Computed values

single Nb atom adsorbed on a free-standing 1H-MoS2 monolayer containing one substitutional Re at one Mo site, where it lands by r2SCAN+rVV10 => electrons lost by Nb according to Bader charge analysis 1.20 e, Hirshfeld atomic spin moment, Nb 2.13 Bohr magnetons, net spin moment 4 Bohr magnetons, d_min(Nb–S) 2.28 Å, d_min(Nb–Re) 2.89 Å
TiSi2 (Cmcm), niobium on the silicon site (NbSi), the lowest of the inequivalent sites by DFT-r2SCAN => QTAIM atomic charge q(Nb) 0.45 e, local magnetic moment on Nb 0 Bohr magnetons, V_rel 10.0 Å³, d_min(Nb-Si) 2.62 Å, d_min(Nb-Ti) 2.67 Å
added Nb atom in a-Ta50N32O18, relaxed from the largest voids, mean over sites by DFT-r2SCAN (remark: a learned potential made the glass) => QB(Nb) at the TS of the lowest-Ea hop 1.76 e, V_Bader(Nb) at the lowest-barrier saddle point 13.4 Å³, local magnetic moment of Nb at the transition state of the lowest-barrier jump 0 Bohr magnetons, closest-atom distance from Nb at the transition state of the lowest-barrier diffusion hop 1.94 Å